DFT results

1. Sc3Au4C (Immm): DFT-r2SCAN largest local moment 0.24 μB, volume magnetization μ0M 0.08 T, magnitude of the spin polarisation of the Fermi-level density of states 1 %, min(E_non-FM) − EFM 68 meV per magnetic atom
2. DyI3 (P63/mcm): DFT-HSE06 (remark: 4f levels left out) calculated minimum direct band gap 2.59 eV
3. orthorhombic HgBiO₂I (Pbcn, No. 60): DFT-HSE06 calculated minimum direct band gap 2.27 eV
4. orthorhombic gallium oxychloride (Pca2₁, No. 29): r2SCAN+D4 calculated minimum direct band gap 3.43 eV
5. hexagonal PbZnLa (P6₃/mmc, No. 194): DFT-r2SCAN density 8.38 g/cm³, energy above the lowest-energy combination of other phases -58 meV atom⁻¹, cohesive energy per atom 3.40 eV atom⁻¹, DOS at EF 0.09 per eV per atom
6. orthorhombic Ni₂LaSr₃O₈ (Amm2, No. 38): DFT-r2SCAN (remark: the magnetic order is undecided) net magnetic moment μ 0.07 μB per atom
7. hexagonal YCsTe₂ (P6₃/mmc, No. 194): r2SCAN+rVV10 ΔHf -1.67 eV atom⁻¹
8. (Br2)(Cl2)(ICl3) (P1): DFT-r2SCAN high-frequency dielectric constant ε∞ (r2SCAN) 4.85